* Na₂BiInSe₄ in P2/m, no. 10, neutral bismuth antisite on the sodium site (BiNa) (site 1 of 2), 32-site supercell: r2SCAN meta-GGA average outward breathing displacement of the defect's nearest neighbours -0.080 angstrom, maximum displacement of a host atom from its unrelaxed position 0.142 angstrom
* SrMg₂H₆ in P3̄1m, no. 162, (101̄1) surface plane, 10.0 Å thick film: DFT (PBEsol) CBM depth below vacuum 2.38 eV